DFT results

According to RPBE, C_Ge-Va_Ge in diamond-cubic Ge (experimental lattice constants, q = -3, C_3v point group) has a mean bond length d_C–Ge from the defect C to its 3 nearest Ge atoms (64-atom host supercell, 1×1×1 k-mesh) of 1.984 angstrom.